Crystal & System & Method & Remark & Result \\
\hline
HI* on Ir(111) with C5H5 preadsorbed at 1.9 nm⁻² & in-plane cell area 1.61 nm² & r²SCAN+rVV10//rev-vdW-DF2 & the same calculation in rev-vdW-DF2 missed its lab check on clean surfaces; the layer rearranges into a lower form than its reference & adsorption energy (negative if bound) -0.55 eV \\
CpH* on Al-terminated Ni₂Al₃(101̄1) & - & r²SCAN+rVV10//rev-vdW-DF2 & the same calculation in rev-vdW-DF2 missed its lab check & adsorption energy (negative if bound) -2.13 eV; formation energy (against CH4(g) and H2(g)) 4.63 eV \\
Al(CH3)2Cl adsorbed on Al/Ni-terminated NiAl(110) precovered with 3.7 (Cp) per nm² & 1.64 nm² cell & optB88-vdW//rev-vdW-DF2 & the same calculation in rev-vdW-DF2 missed its lab check on clean surfaces & adsorption energy (negative if bound) -0.85 eV \\
AsH₃ on C-type (bixbyite) Y₂O₃(111) after fluorination to 3.1 bridging F per square nanometre & 0.52 intact molecules per nm² & HSE06-D3//r²SCAN+rVV10 & not checked against measurements & adsorption energy (negative if bound) -0.68 eV \\
HCOOH adsorbate on Rh(100) & - & rev-vdW-DF2 & this method missed its lab check & adsorption energy (negative if bound) -0.79 eV; formation energy (against H2O(g), CH4(g) and H2(g)) 1.18 eV \\
adsorbed Nb(CH₃)₃Cl₂ on the Si-terminated (101̄2) surface of NbSi₂ at a preadsorbed Si coverage of 13.7 atoms nm⁻² & in-plane cell area 1.53 nm² & optB88-vdW//rev-vdW-DF2 & the same calculation in rev-vdW-DF2 missed its lab check on clean surfaces; an adsorbed state may be short-lived; a ligand has nearly left the adsorbed molecule; the layer has a lower arrangement that the search missed & adsorption energy (negative if bound) -0.95 eV; change in adsorption energy from the clean surface (positive if weaker) 0.61 eV \\
HfF₃ adsorbed on the Si-terminated HfSi(210) surface (b < c < a) & - & r²SCAN+rVV10//rev-vdW-DF2 & the same calculation in rev-vdW-DF2 missed its lab check & adsorption energy (negative if bound) -3.57 eV; formation energy (against Hf(s), HF(g) and H2(g)) -6.92 eV \\
CoCp(CO)2 adsorbed on α-cristobalite SiO2(101) with 4.9 F per nm² & 0.61 intact molecules per nm² & RPBE-D3//r²SCAN+rVV10 & not checked against measurements & adsorption energy (negative if bound) -0.50 eV \\